Computed values

- B1 Mg1 Ru1 [No. 180]: r2SCAN+rVV10 net magnetic moment μ 0.00 μB per atom
- Al2 Hf3 Si2 Zr2 [No. 14]: DFT-r2SCAN net magnetic moment μ 0.00 μB per atom
- In1 Na1 O2 [No. 166]: DFT-HSE06 net magnetic moment μ 0.00 μB per atom
- BaMg12Au6 [R-3m]: DFT-r2SCAN net magnetic moment μ 0.00 μB per atom